Q: What does r2SCAN give for the (10-17) surface of MgTi(BO3)2 (R-3)?
A: The surface energy is 1.0 J/m².

Q: What does r2SCAN give for the (11-23) face of SnHfO3 (R3m)?
A: The surface energy is 1.0 J/m².

Task: estimate the r²SCAN+rVV10 result for the (001) face of BiSr5S2F9 (P4mm).
Answer: surface energy 0.4 J/m²

Q: What does r²SCAN+rVV10 give for the (01-13) face of HgMg2Te3 (P3m1) (remark: perhaps lowered by a distortion)?
A: The surface energy is 0.4 J/m².

Task: estimate the r2SCAN result for the (100) face of TiGe3O8 (Cmmm).
Answer: surface energy 1.1 J/m²

Q: What does r²SCAN+rVV10 give for the (110) face of In3MgN4 (P-43m)?
A: The surface energy is 1.6 J/m².

Task: estimate the r2SCAN result for the (011) face of ordered Na2Ga0.5Al0.5TaO5 (Cc).
Answer: surface energy 1.0 J/m²

Task: estimate the r2SCAN result for the (21-30) face of ReB2-type ruthenium diboride.
Answer: surface energy 2.7 J/m²

Task: estimate the r2SCAN result for the (201) surface of Tm3S4 (Cmmm).
Answer: surface energy 0.6 J/m²

Task: estimate the r²SCAN+rVV10 result for the (010) face of ordered FeSe1.5S0.5 (Pc) (no spin).
Answer: surface energy 1.6 J/m²

Q: What does r²SCAN+rVV10 give for the (101) face of GaHg2MgCuTe5 (C222_1)?
A: The surface energy is 0.4 J/m².

Q: What does r²SCAN+rVV10 give for the (101) face of thionyl difluoride (P2_1)?
A: The surface energy is 0.1 J/m².

Task: estimate the r2SCAN result for the (211) surface of CaLu2O4 (Fd-3m) (remark: may be polar).
Answer: surface energy 1.6 J/m²

Q: What does r2SCAN give for the (10-3) face of AlGa2As3 (C2)?
A: The surface energy is 0.8 J/m².

Task: estimate the r²SCAN+rVV10 result for the (01-15) face of VLiCl6 (R-3) (remark: may be polar).
Answer: surface energy 0.2 J/m²

Q: What does r²SCAN+rVV10 give for the (0001) face of Ru5Ti5Sb (P3m1)?
A: The surface energy is 1.6 J/m².